Simulation summary

hcp Gd in P63/mmc, (0001) surface, 8.7 Å film | DFT-PBE | work function 3.4 eV; vs experiment: work function 3.3 eV ((0001) face)